Calculated properties

With hybrid DFT (HSE06), we obtain for Ba₂SrCaSeS₃ [Pm] a formation enthalpy of -2.27 eV atom⁻¹.

With DFT (r2SCAN), we obtain for K₂AlF₆ [P-3m1] a formation enthalpy of -3.07 eV atom⁻¹.

Calculations on a sheet of In₄Al₃GaS₆Se₂ with DFT (LDA) (remark: doubtful: it includes the strain energy of another functional's geometry) yield a formation enthalpy of -0.67 eV atom⁻¹.

Calculations on Mg₂Pd [I4/mcm] with DFT (LDA) (remark: doubtful: it includes the strain energy of another functional's geometry) yield a formation enthalpy of -0.53 eV atom⁻¹.

With PET-OMat-S (machine-learned potential), we obtain for a sheet of Sb₂AsSe₂ [C2/m] (layer number N = 1) (remark: doubtful: it includes the strain energy of another functional's geometry) a formation enthalpy of -0.11 eV atom⁻¹.

With r²SCAN+rVV10, we obtain for NbPd [P4/mmm] (remark: doubtful: it includes the strain energy of another functional's geometry) a formation enthalpy of -0.29 eV atom⁻¹.

With DFT-PBEsol, we obtain for Sr2Au2Bi [P4/mbm] a formation enthalpy of -0.73 eV atom⁻¹.

Calculations on RbAgHgTe₂ [C2/m] with mBEEF (remark: doubtful: it includes the strain energy of another functional's geometry) yield a formation enthalpy of -0.56 eV atom⁻¹.